Crystal & Space group & Functional & Result \\
\hline
half-Heusler TbNiSb & F$\bar{4}$3m, no. 216 & HSE06 & undoped Seebeck coefficient with scattering by density of states (300 K) 676 μV/K; undoped Seebeck coefficient with scattering by density of states (600 K) 342 μV/K; undoped Seebeck coefficient with scattering by density of states (900 K) 226 μV/K \\
monoclinic Hg$_3$O$_2$Cl$_2$ & P2$_1$/c, no. 14 & HSE06+SOC & undoped Seebeck coefficient with scattering by density of states (900 K) -698 μV/K \\